Computed values

- alpha-cristobalite SiO2 (space group P41212), +2% biaxial strain in the (100) plane: PW91 strain energy per atom 1.955 meV per atom, average in-plane normal stress (+ tensile, − compressive) 1.134 GPa
- ordered BaS₀.₅Te₀.₅ (space group R-3m, rhombohedral), +1.5% (0001) biaxial strain, out-of-plane dimension fixed: r2SCAN strain energy per atom 3.936 meV per atom, average in-plane normal stress (+ tensile, − compressive) 1.176 GPa
- TaNb₃V₂C₃ (space group Cm, monoclinic), shear strain of +4.5% between the [001] and [010] directions: MACE-MPA-0 (machine-learned potential) strain energy per atom 4.791 meV per atom, tangential stress 2.603 GPa
- Pt₃Cu (space group Pmmm, orthorhombic), -1.2% [001] uniaxial strain: MEAM (force field) strain energy per atom 0.992 meV per atom, uniaxial stress (tension positive) -1.900 GPa
- Mg₂SnBr₆, two-dimensional (2D) nanosheet, biaxial in-plane strain ε = -1.6%: PBEsol strain energy per atom 3.058 meV per atom, average in-plane stress (tensile positive) -0.615 N/m
- 2H-SnS₂, shear strain of +1.8% between the [1-100] and [0001] directions: r2SCAN+rVV10 strain energy per atom 0.200 meV per atom, tangential stress 0.154 GPa
- PtCu₄ (space group Immm, orthorhombic), (001) biaxial strain, ε = +0.8%: MACE-MPA-0 (machine-learned potential) strain energy per atom 1.154 meV per atom, average in-plane normal stress (+ tensile, − compressive) 1.791 GPa
- ordered GaP₀.₂₅As₀.₂₅Sb₀.₅ (space group Cm, monoclinic), (001) biaxial strain, ε = +1.6%: PW91 strain energy per atom 4.109 meV per atom, average in-plane normal stress (+ tensile, − compressive) 1.631 GPa
- In3GaSe2S2 (space group P3m1), +3% biaxial strain in the (0001) plane: LDA (remark: doubtful: it includes the strain energy of another functional's geometry) strain energy per atom 24.36 meV per atom
- zinc-blende Sn₀.₅Ge₀.₅, shear strain of +1.5% between the [110] and [001] directions: MACE-MPA-0 (machine-learned potential) strain energy per atom 0.490 meV per atom, tangential stress 0.365 GPa
- ordered W₀.₅Mo₀.₅SeTe (space group P3m1, trigonal), +2.25% (0001) biaxial strain, out-of-plane dimension fixed: PET-MAD-S 1.6+D3(BJ) (machine-learned potential) strain energy per atom 12.01 meV per atom, average in-plane normal stress (+ tensile, − compressive) 3.602 GPa
- Ba₂BiTaO₆ (space group Pmm2, orthorhombic), (100) biaxial strain, ε = +1.5%: vdW-DF2 strain energy per atom 3.272 meV per atom, average in-plane normal stress (+ tensile, − compressive) 1.802 GPa
- zinc-blende InSb (space group F-43m, cubic), ε = +2% along [001], all other strain components zero: optB88-vdW strain energy per atom 2.454 meV per atom, uniaxial stress (tension positive) 1.050 GPa
- Zr₄Cu₄HgGe (space group Cmmm, orthorhombic), +1% (010) biaxial strain, out-of-plane dimension fixed: SevenNet-0 (machine-learned potential) strain energy per atom 2.993 meV per atom, average in-plane normal stress (+ tensile, − compressive) 2.684 GPa
- Mg2TiSn3O10 (space group Cm), +2.25% biaxial strain in the (001) plane: MACE-MPA-0 (machine-learned potential) strain energy per atom 11.61 meV per atom, average in-plane normal stress (+ tensile, − compressive) 6.093 GPa
- ordered Cs₀.₅Na₀.₅Cl (space group R-3m, rhombohedral), (0001) biaxial strain, ε = -1.5%: PBE strain energy per atom 1.465 meV per atom, average in-plane normal stress (+ tensile, − compressive) -0.387 GPa
- 39R-SiC (space group R3m, rhombohedral), +2.25% [0001] uniaxial strain: Tersoff (force field) strain energy per atom 8.440 meV per atom, uniaxial stress (tension positive) 11.49 GPa
- ordered In₀.₅Al₀.₅N (space group P3m1, trigonal), (11-20) biaxial strain, ε = +1%: PBEsol strain energy per atom 2.526 meV per atom, average in-plane normal stress (+ tensile, − compressive) 3.137 GPa
- AgInSTe (space group I2₁2₁2₁, orthorhombic), -1.5% [010] uniaxial strain: PET-MAD-S 1.6 (machine-learned potential) strain energy per atom 0.498 meV per atom, uniaxial stress (tension positive) -0.364 GPa
- Ag2InGaS4 (space group I-4), -1.6% uniaxial strain along [001]: PBE+D3(BJ) strain energy per atom 0.414 meV per atom, uniaxial stress (tension positive) -0.387 GPa
- ordered In₀.₄Ga₀.₂Al₀.₄P (space group R3m, rhombohedral), (10-10) biaxial strain, ε = +1%: GFN1-xTB (tight binding) strain energy per atom 1.869 meV per atom, average in-plane normal stress (+ tensile, − compressive) 1.252 GPa
- ordered Hf₀.₂₅Ti₀.₇₅O₂ (space group P2, monoclinic), +2% [001] uniaxial strain: MACE-MPA-0 (machine-learned potential) strain energy per atom 3.261 meV per atom, uniaxial stress (tension positive) 4.770 GPa
- FeCoO₂ (space group P3m1, trigonal), ε = +1.5% along [0001], all other strain components zero: MACE-MPA-0 (machine-learned potential) strain energy per atom 2.237 meV per atom, uniaxial stress (tension positive) 4.488 GPa
- ordered SnS₁.₂₅Se₀.₇₅, two-dimensional (2D) nanosheet, biaxial in-plane strain ε = +2.4%: PBEsol strain energy per atom 10.98 meV per atom, average in-plane stress (tensile positive) 1.879 N/m